Crystal  System  Method  Remark  Result
bare TiN(100)  reaction RuO4 → RuO3* + O* at a full inhibitor layer of 1,2,4-triazole (bound by triazole → C2H2N3* + ½ H2; 5.6 per nm²), 1.78 nm² cell, gas at 10 Pa  transition-state theory on r2SCAN+rVV10  not checked against measurements; from a constrained structure, not a true saddle; the top may be a constrained point on the way into the layer; with estimated vibrations  log10 of the net rate per site in s⁻¹ at 250 °C, ignoring competing reactions -5.7; log10 of the net rate per site in s⁻¹ at 350 °C, ignoring competing reactions -4.8
bare (110) face of tungsten  reaction Al(iBu)3 → Al(iBu)2* + iBu* (Al(iBu)3 = triisobutylaluminium) at a full inhibitor layer of butanethiol (bound by BuSH → C4H9S* + ½ H2; 6.1 per nm²), 1.48 nm² cell, gas at 10 Pa  transition-state theory on rev-vdW-DF2//r2SCAN+rVV10  not checked against measurements; from a constrained structure, not a true saddle; the final products' energy is unknown; with estimated vibrations  log10 of the net rate per site in s⁻¹ at 150 °C, ignoring competing reactions -136.1; log10 of the net rate per site in s⁻¹ at 250 °C, ignoring competing reactions -110.8; log10 of the net rate per site in s⁻¹ at 350 °C, ignoring competing reactions -93.6
(101) face of α-cristobalite (SiO₂) bearing 4.9 NH₂ groups per square nanometer  reaction Ru(tmm)(CO)3 → Ru(tmm)(CO)2* + CO (Ru(tmm)(CO)3 = tricarbonyl(trimethylenemethane)ruthenium), 1.63 nm² cell  r2SCAN+rVV10  the slab has a lower form; the surface is metastable, as it has a lower form  Ru–N bond length of the newly formed bond in the product 2.26 Å
a-HfO₂ with an OH site density of 6.7 sites/nm²  reaction O-H* + HfCl4 → O-HfCl3* + HCl at a full inhibitor layer of isopropanol (bound by iPrOH + OH* → C3H7O* + H2O; 5.0 per nm²), 1.19 nm² cell, gas at 10 Pa  transition-state theory on optB88-vdW//r2SCAN+rVV10  not checked against measurements; from a constrained structure, not a true saddle; includes a rearrangement of the surface; one patch of a glass that a learned potential made; other bonds change too; with estimated vibrations  log10 of the net rate per site in s⁻¹ at 150 °C, ignoring competing reactions -22.6; log10 of the net rate per site in s⁻¹ at 250 °C, ignoring competing reactions -18.5; log10 of the net rate per site in s⁻¹ at 350 °C, ignoring competing reactions -15.7
bare (0001) face of ruthenium  reaction NiCp2 → C10H9Ni* + H* (by C-H scission; NiCp2 = bis(cyclopentadienyl)nickel) at a full inhibitor layer of (dimethylamino)trimethylsilane (bound by SiMe3(NMe2) → SiC5H14N* + ½ H2; 1.9 per nm²), less one molecule per cell,, 1.57 nm² cell  r2SCAN+rVV10  -  interatomic distance between the reacting carbon and hydrogen atoms at the transition state 1.57 Å; interatomic distance between the reacting hydrogen and ruthenium atoms at the transition state 1.65 Å; interatomic distance between the reacting carbon and ruthenium atoms at the transition state 2.09 Å
bare (111) face of copper  reaction [C2H5O]* + Hf(NMe2)4 → NMe2* + [C2H5O]Hf(NMe2)3 (Hf(NMe2)4 = tetrakis(dimethylamido)hafnium) at a full inhibitor layer of ethanol (bound by EtOH → C2H5O* + ½ H2; 4.7 per nm²), 1.48 nm² cell, gas at 10 Pa  transition-state theory on rev-vdW-DF2//r2SCAN+rVV10  not checked against measurements; from a constrained structure, not a true saddle; the separated products may be too high; the top may be a constrained point on the way into the layer; with estimated vibrations  log10 of the net rate per site in s⁻¹ at 150 °C, ignoring competing reactions -9.9; log10 of the net rate per site in s⁻¹ at 250 °C, ignoring competing reactions -9.1; log10 of the net rate per site in s⁻¹ at 350 °C, ignoring competing reactions -8.4